Simulation summary

At the DFT-r2SCAN level, monoclinic Ca4IrSb [C2/c, monoclinic] shows an absolute value of eQV_zz/h at the antimony nucleus of 118 MHz and a highest zero-field quadrupole resonance frequency of the Sb nuclei of 35.4 MHz.
According to DFT-r2SCAN, hexagonal SrAu2In [P63/mmc, hexagonal] has an absolute value of eQV_zz/h at the gold nucleus of 206 MHz and a highest zero-field quadrupole resonance frequency of the Au nuclei of 103 MHz.
At the r2SCAN+rVV10 level, monoclinic C10H10AuClN2S2 [C2/c, monoclinic] shows an absolute value of eQV_zz/h at the gold nucleus of 834 MHz and a highest zero-field quadrupole resonance frequency of the Au nuclei of 428 MHz.
According to DFT-r2SCAN, rhombohedral Mg2IrAl3 [R-3m, rhombohedral] has an absolute value of eQV_zz/h at the iridium nucleus of 119 MHz and a highest zero-field quadrupole resonance frequency of the Ir nuclei of 59.3 MHz.
According to DFT-r2SCAN, orthorhombic ZnPd2AuO6 [Cmmm, orthorhombic] has an absolute value of eQV_zz/h at the gold nucleus of 445 MHz and a highest zero-field quadrupole resonance frequency of the Au nuclei of 225 MHz.
At the DFT-r2SCAN level, hexagonal Ta2V3Ir [P63/mmc, hexagonal] shows an absolute value of eQV_zz/h at the iridium nucleus of 287 MHz and a highest zero-field quadrupole resonance frequency of the Ir nuclei of 143 MHz.
At the DFT-r2SCAN level, rhombohedral MgHgS2 [R3m, rhombohedral] shows an absolute value of eQV_zz/h at the mercury nucleus of 12.8 MHz and a highest zero-field quadrupole resonance frequency of the Hg nuclei of 6.41 MHz.
At the r2SCAN+rVV10 level, monoclinic NaAu2Sb2 [C2/m, monoclinic] shows an absolute value of eQV_zz/h at the gold nucleus of 331 MHz and a highest zero-field quadrupole resonance frequency of the Au nuclei of 181 MHz.
According to DFT-r2SCAN, tetragonal HfAu4 [I4/m, tetragonal] has an absolute value of eQV_zz/h at the gold nucleus of 60.0 MHz and a highest zero-field quadrupole resonance frequency of the Au nuclei of 31.2 MHz.
At the r2SCAN+rVV10 level, tetragonal K2OsBr6 [I4/mmm, tetragonal] shows an absolute value of eQV_zz/h at the osmium nucleus of 690 MHz and a highest zero-field quadrupole resonance frequency of the Os nuclei of 345 MHz.
At the DFT-r2SCAN level, SrCuNpS3 [Cmcm] shows an absolute value of eQV_zz/h at the copper nucleus of 7.75 MHz.
According to DFT-r2SCAN, tetragonal Nb3Ru2Au [P4/mmm, tetragonal] has an absolute value of eQV_zz/h at the gold nucleus of 142 MHz and a highest zero-field quadrupole resonance frequency of the Au nuclei of 70.8 MHz.